HgRhIr2La2 (C2/m) | DFT (r2SCAN) | volume: 20.2 Å³/atom